First-principles data

At the optB86b-vdW level, Ce2AsCl2I in P4mm, tetragonal (under uniaxial strain of +1% in the [001] direction) shows a density of states within about 0.2 eV of the Fermi level of 2.434 states/eV per atom, a spin polarisation near the Fermi level of 96.14 % and a largest spin moment on one atom of 1.004 μB. According to DFT-HSE06, B2 TaRu in Pm-3m, cubic has a density of states within about 0.2 eV of the Fermi level of 1.220 states/eV per atom and a mean Fermi velocity of 4.106 10⁵ m/s. According to DFT-PBEsol, Ni3Co4 in I4/mmm, tetragonal has a density of states within about 0.2 eV of the Fermi level of 1.369 states/eV per atom, a spin polarisation near the Fermi level of -77.79 % and a largest spin moment on one atom of 1.703 μB. At the WC level, BaHg2P2 in P-3m1, trigonal (in the RaHg2P2 lattice) shows a density of states within about 0.2 eV of the Fermi level of 0.065 states/eV per atom. According to DFT-HSE06, Li2RhGa in F-43m, cubic (-2.4% biaxial strain parallel to (001)) has a density of states within about 0.2 eV of the Fermi level of 0.260 states/eV per atom, a mean Fermi velocity of 9.548 10⁵ m/s and a mean in-plane stress, positive in tension of -1.219 GPa. According to DFT-r2SCAN, Rb3ReH6 in Fm-3m, cubic (in the Cs3ReH6 lattice) has a density of states within about 0.2 eV of the Fermi level of 0.638 states/eV per atom, a spin polarisation near the Fermi level of -100 % and a largest spin moment on one atom of 1.941 μB. At the DFT (LDA) level, L12 TiIr3 in Pm-3m, cubic (at p = 2 GPa) shows a density of states within about 0.2 eV of the Fermi level of 0.654 states/eV per atom, a mean Fermi velocity of 5.083 10⁵ m/s, a shear modulus (Hill average) of 198.5 GPa, a Young's modulus (Hill average) of 501.5 GPa, an elastic constant C11 of 520.8 GPa and an elastic constant C12 of 268.7 GPa. According to MS1, Sc3Co4Zn in R-3m, rhombohedral has a density of states within about 0.2 eV of the Fermi level of 0.478 states/eV per atom.